Calculated properties

## amorphous Al2O3 with 7.2×10¹⁴ F atoms/cm², reaction Al* + NH3(g) → Al(NH3)* at a top Al atom (originally bonded to 2 O and 2 F), simulation cell with a 1.11 nm² cross-section parallel to the surface
HSE06-D3(BJ)//r2SCAN+rVV10 results
remark: not checked against measurements; a state may be metastable; one patch of a glass that a learned potential made; the surface is metastable, as it has a lower form
reaction energy of the ligand's uptake: -1.25 eV